Computed values

At the a collision-limit estimate on ωB97M(2)//PBE0-D3(BJ) level, the gas-phase reaction GaH3(py) → GaH3 + pyridine (py: pyridine) (remark: not checked against measurements) shows a log10 of an upper bound on the high-pressure rate constant in s⁻¹ at 200 °C of 6.1, a log10 of an upper bound on the high-pressure rate constant in s⁻¹ at 300 °C of 8.0 and a log10 of an upper bound on the high-pressure rate constant in s⁻¹ at 400 °C of 9.2.
According to a collision-limit estimate on r²SCAN-D4//PBE0-D3(BJ), the gas-phase reaction TiCp2Cl2 → TiCp2Cl + Cl (remark: not checked against measurements) has a log10 of an upper bound on the high-pressure rate constant in s⁻¹ at 200 °C of -18.2, a log10 of an upper bound on the high-pressure rate constant in s⁻¹ at 300 °C of -12.0 and a log10 of an upper bound on the high-pressure rate constant in s⁻¹ at 400 °C of -7.6.
According to a collision-limit estimate on r²SCAN-D4//PBE0-D3(BJ), the gas-phase reaction Ti(NEt2)(OMe)3 → Ti(OMe)3 + NEt2 (remark: not checked against measurements) has a log10 of an upper bound on the high-pressure rate constant in s⁻¹ at 200 °C of -10.6, a log10 of an upper bound on the high-pressure rate constant in s⁻¹ at 300 °C of -5.0 and a log10 of an upper bound on the high-pressure rate constant in s⁻¹ at 400 °C of -1.1.
According to a collision-limit estimate on ωB97M-V//PBE0-D3(BJ), the gas-phase reaction ZnMe(Me-amd) → Zn(Me-amd) + Me (Me-amd: N,N'-dimethylacetamidinato) (remark: not checked against measurements) has a log10 of an upper bound on the high-pressure rate constant in s⁻¹ at 200 °C of -16.7, a log10 of an upper bound on the high-pressure rate constant in s⁻¹ at 300 °C of -10.7 and a log10 of an upper bound on the high-pressure rate constant in s⁻¹ at 400 °C of -6.4.
According to a collision-limit estimate on ωB97M-V//PBE0-D3(BJ), the gas-phase reaction AlMe2(iBu) → AlMe2 + iBu (remark: not checked against measurements) has a log10 of an upper bound on the high-pressure rate constant in s⁻¹ at 200 °C of -18.1, a log10 of an upper bound on the high-pressure rate constant in s⁻¹ at 300 °C of -11.5 and a log10 of an upper bound on the high-pressure rate constant in s⁻¹ at 400 °C of -6.9.
According to a collision-limit estimate on PBE0-D3(BJ), the gas-phase reaction RhCp(CO)(N2) → RhCp(N2) + CO (remark: not checked against measurements) has a log10 of an upper bound on the high-pressure rate constant in s⁻¹ at 200 °C of -5.7, a log10 of an upper bound on the high-pressure rate constant in s⁻¹ at 300 °C of -1.4 and a log10 of an upper bound on the high-pressure rate constant in s⁻¹ at 400 °C of 1.6.
According to a collision-limit estimate on PBE0-D3(BJ), the gas-phase reaction Mn(CF3)(CO)5 → Mn(CF3)(CO)4 + CO (remark: not checked against measurements) has a log10 of an upper bound on the high-pressure rate constant in s⁻¹ at 200 °C of 0.4, a log10 of an upper bound on the high-pressure rate constant in s⁻¹ at 300 °C of 3.4 and a log10 of an upper bound on the high-pressure rate constant in s⁻¹ at 400 °C of 5.5.
According to a collision-limit estimate on ωB97M(2)//PBE0-D3(BJ), the gas-phase reaction Sn(nBu)Cl3 → SnCl3 + nBu (remark: not checked against measurements) has a log10 of an upper bound on the high-pressure rate constant in s⁻¹ at 200 °C of -11.7, a log10 of an upper bound on the high-pressure rate constant in s⁻¹ at 300 °C of -6.2 and a log10 of an upper bound on the high-pressure rate constant in s⁻¹ at 400 °C of -2.2.
At the a collision-limit estimate on r²SCAN-D4//PBE0-D3(BJ) level, the gas-phase reaction Pd(thd)2 → Pd(thd) + thd (thd: 2,2,6,6-tetramethyl-3,5-heptanedionato) (remark: not checked against measurements) shows a log10 of an upper bound on the high-pressure rate constant in s⁻¹ at 200 °C of -19.0, a log10 of an upper bound on the high-pressure rate constant in s⁻¹ at 300 °C of -11.6 and a log10 of an upper bound on the high-pressure rate constant in s⁻¹ at 400 °C of -6.4.
According to a collision-limit estimate on CCSD(T)//PBE0-D3(BJ), the gas-phase reaction AlMe2(hfac) → AlMe2 + hfac (hfac: hexafluoroacetylacetonato) (remark: not checked against measurements) has a log10 of an upper bound on the high-pressure rate constant in s⁻¹ at 200 °C of -43.1, a log10 of an upper bound on the high-pressure rate constant in s⁻¹ at 300 °C of -31.9 and a log10 of an upper bound on the high-pressure rate constant in s⁻¹ at 400 °C of -24.1.
According to a collision-limit estimate on ωB97M-V//PBE0-D3(BJ), the gas-phase reaction [Al(iPr)3]2 → 2 Al(iPr)3 (remark: not checked against measurements) has a log10 of an upper bound on the high-pressure rate constant in s⁻¹ at 200 °C of 12.8.
At the a collision-limit estimate on ωB97M(2)//PBE0-D3(BJ) level, the gas-phase reaction Ir(acnac)3 → Ir(acnac)2 + acnac (acnac: 4-methylamino-3-penten-2-onato) (remark: not checked against measurements) shows a log10 of an upper bound on the high-pressure rate constant in s⁻¹ at 200 °C of -15.4, a log10 of an upper bound on the high-pressure rate constant in s⁻¹ at 300 °C of -8.9 and a log10 of an upper bound on the high-pressure rate constant in s⁻¹ at 400 °C of -4.4.
According to a collision-limit estimate on PBE0-D3(BJ), the gas-phase reaction AlH2(NEtMe) → AlH2 + NEtMe (remark: not checked against measurements) has a log10 of an upper bound on the high-pressure rate constant in s⁻¹ at 200 °C of -22.4, a log10 of an upper bound on the high-pressure rate constant in s⁻¹ at 300 °C of -15.2 and a log10 of an upper bound on the high-pressure rate constant in s⁻¹ at 400 °C of -10.2.
According to a collision-limit estimate on r²SCAN-D4//PBE0-D3(BJ), the gas-phase reaction Hf(nPr)(OMe)3 → Hf(OMe)3 + nPr (remark: not checked against measurements) has a log10 of an upper bound on the high-pressure rate constant in s⁻¹ at 200 °C of -9.0, a log10 of an upper bound on the high-pressure rate constant in s⁻¹ at 300 °C of -3.7 and a log10 of an upper bound on the high-pressure rate constant in s⁻¹ at 400 °C of 0.1.
At the a collision-limit estimate on CCSD(T)//PBE0-D3(BJ) level, the gas-phase reaction LaCp3(SMe2) → LaCp3 + Me2S (remark: not checked against measurements) shows a log10 of an upper bound on the high-pressure rate constant in s⁻¹ at 200 °C of 10.2, a log10 of an upper bound on the high-pressure rate constant in s⁻¹ at 300 °C of 11.6 and a log10 of an upper bound on the high-pressure rate constant in s⁻¹ at 400 °C of 12.5.
According to a collision-limit estimate on ωB97M(2)//PBE0-D3(BJ), the gas-phase reaction SiCl3(acac) → SiCl2(acac) + Cl (acac: acetylacetonato) (remark: not checked against measurements) has a log10 of an upper bound on the high-pressure rate constant in s⁻¹ at 200 °C of -14.6, a log10 of an upper bound on the high-pressure rate constant in s⁻¹ at 300 °C of -9.1 and a log10 of an upper bound on the high-pressure rate constant in s⁻¹ at 400 °C of -5.2.
According to a collision-limit estimate on CCSD(T)//PBE0-D3(BJ), the gas-phase reaction SI2 → SI + I (remark: not checked against measurements; spin-orbit coupling is treated only roughly) has a log10 of an upper bound on the high-pressure rate constant in s⁻¹ at 200 °C of -0.7, a log10 of an upper bound on the high-pressure rate constant in s⁻¹ at 300 °C of 2.1 and a log10 of an upper bound on the high-pressure rate constant in s⁻¹ at 400 °C of 4.1.
According to a collision-limit estimate on ωB97M(2)//PBE0-D3(BJ), the gas-phase reaction InMe3(PMe3) → InMe3 + PMe3 (remark: not checked against measurements) has a log10 of an upper bound on the high-pressure rate constant in s⁻¹ at 200 °C of 10.3, a log10 of an upper bound on the high-pressure rate constant in s⁻¹ at 300 °C of 11.7 and a log10 of an upper bound on the high-pressure rate constant in s⁻¹ at 400 °C of 12.6.
At the a collision-limit estimate on r²SCAN-D4//PBE0-D3(BJ) level, the gas-phase reaction Zr(SiMe3)(OMe)3 → Zr(OMe)3 + SiMe3 (remark: not checked against measurements) shows a log10 of an upper bound on the high-pressure rate constant in s⁻¹ at 200 °C of -5.7, a log10 of an upper bound on the high-pressure rate constant in s⁻¹ at 300 °C of -1.3 and a log10 of an upper bound on the high-pressure rate constant in s⁻¹ at 400 °C of 1.7.
According to a collision-limit estimate on PBE0-D3(BJ), the gas-phase reaction Zr(NH2)(OMe)3 → Zr(OMe)3 + NH2 (remark: not checked against measurements) has a log10 of an upper bound on the high-pressure rate constant in s⁻¹ at 200 °C of -25.0, a log10 of an upper bound on the high-pressure rate constant in s⁻¹ at 300 °C of -17.4 and a log10 of an upper bound on the high-pressure rate constant in s⁻¹ at 400 °C of -12.1.
At the a collision-limit estimate on r²SCAN-D4//PBE0-D3(BJ) level, the gas-phase reaction MoCpH(CO)3 → MoCpH(CO)2 + CO (remark: not checked against measurements; a ground state's spin is unsure) shows a log10 of an upper bound on the high-pressure rate constant in s⁻¹ at 200 °C of -8.2, a log10 of an upper bound on the high-pressure rate constant in s⁻¹ at 300 °C of -3.7 and a log10 of an upper bound on the high-pressure rate constant in s⁻¹ at 400 °C of -0.5.
At the a collision-limit estimate on PBE0-D3(BJ) level, the gas-phase reaction ZnMe2(NMe3) → ZnMe2 + NMe3 (remark: not checked against measurements; at the collision or kT/h limit) shows a log10 of an upper bound on the high-pressure rate constant in s⁻¹ at 200 °C of 13.0 and a log10 of an upper bound on the high-pressure rate constant in s⁻¹ at 300 °C of 13.1.
At the a collision-limit estimate on PBE0-D3(BJ) level, the gas-phase reaction SiH3(OH) → SiH3 + OH (remark: not checked against measurements) shows a log10 of an upper bound on the high-pressure rate constant in s⁻¹ at 200 °C of -36.6, a log10 of an upper bound on the high-pressure rate constant in s⁻¹ at 300 °C of -27.1 and a log10 of an upper bound on the high-pressure rate constant in s⁻¹ at 400 °C of -20.5.
According to a collision-limit estimate on CCSD(T)//PBE0-D3(BJ), the gas-phase reaction GeCl3(NHiPr) → GeCl3 + NHiPr (remark: not checked against measurements) has a log10 of an upper bound on the high-pressure rate constant in s⁻¹ at 200 °C of -17.8, a log10 of an upper bound on the high-pressure rate constant in s⁻¹ at 300 °C of -11.2 and a log10 of an upper bound on the high-pressure rate constant in s⁻¹ at 400 °C of -6.5.
According to a collision-limit estimate on PBE0-D3(BJ), the gas-phase reaction Al(guan)3 → Al(guan)2 + guan (guan: N,N'-diisopropyl-2-dimethylamidoguanidinato) (remark: not checked against measurements) has a log10 of an upper bound on the high-pressure rate constant in s⁻¹ at 200 °C of -22.1, a log10 of an upper bound on the high-pressure rate constant in s⁻¹ at 300 °C of -14.3 and a log10 of an upper bound on the high-pressure rate constant in s⁻¹ at 400 °C of -8.8.
According to a collision-limit estimate on PBE0-D3(BJ), the gas-phase reaction GaCl2 → GaCl + Cl (remark: not checked against measurements) has a log10 of an upper bound on the high-pressure rate constant in s⁻¹ at 200 °C of -7.4, a log10 of an upper bound on the high-pressure rate constant in s⁻¹ at 300 °C of -3.5 and a log10 of an upper bound on the high-pressure rate constant in s⁻¹ at 400 °C of -0.7.
According to a collision-limit estimate on PBE0-D3(BJ), the gas-phase reaction HfI(NMe2)3 → Hf(NMe2)3 + I (remark: not checked against measurements) has a log10 of an upper bound on the high-pressure rate constant in s⁻¹ at 200 °C of -27.0, a log10 of an upper bound on the high-pressure rate constant in s⁻¹ at 300 °C of -19.3 and a log10 of an upper bound on the high-pressure rate constant in s⁻¹ at 400 °C of -13.9.
According to a collision-limit estimate on ωB97M(2)//PBE0-D3(BJ), the gas-phase reaction YF3 → YF2 + F (remark: not checked against measurements) has a log10 of an upper bound on the high-pressure rate constant in s⁻¹ at 200 °C of -53.2, a log10 of an upper bound on the high-pressure rate constant in s⁻¹ at 300 °C of -40.9 and a log10 of an upper bound on the high-pressure rate constant in s⁻¹ at 400 °C of -32.3.
At the a collision-limit estimate on ωB97M-V//PBE0-D3(BJ) level, the gas-phase reaction Ga(CH2tBu)Cl2 → GaCl2 + CH2tBu (remark: not checked against measurements) shows a log10 of an upper bound on the high-pressure rate constant in s⁻¹ at 200 °C of -13.9, a log10 of an upper bound on the high-pressure rate constant in s⁻¹ at 300 °C of -7.9 and a log10 of an upper bound on the high-pressure rate constant in s⁻¹ at 400 °C of -3.7.
At the a collision-limit estimate on PBE0-D3(BJ) level, the gas-phase reaction BF3(thf) → BF3 + THF (thf: tetrahydrofuran) (remark: not checked against measurements; at the collision or kT/h limit) shows a log10 of an upper bound on the high-pressure rate constant in s⁻¹ at 400 °C of 13.1.
At the a collision-limit estimate on CCSD(T)//PBE0-D3(BJ) level, the gas-phase reaction As(SiMe3)3 → As(SiMe3)2 + SiMe3 (remark: not checked against measurements) shows a log10 of an upper bound on the high-pressure rate constant in s⁻¹ at 200 °C of -13.3, a log10 of an upper bound on the high-pressure rate constant in s⁻¹ at 300 °C of -7.4 and a log10 of an upper bound on the high-pressure rate constant in s⁻¹ at 400 °C of -3.2.
According to a collision-limit estimate on r²SCAN-D4//PBE0-D3(BJ), the gas-phase reaction Mg(guan)2 → Mg(guan) + guan (guan: N,N'-diisopropyl-2-dimethylamidoguanidinato) (remark: not checked against measurements) has a log10 of an upper bound on the high-pressure rate constant in s⁻¹ at 200 °C of -24.3, a log10 of an upper bound on the high-pressure rate constant in s⁻¹ at 300 °C of -16.3 and a log10 of an upper bound on the high-pressure rate constant in s⁻¹ at 400 °C of -10.6.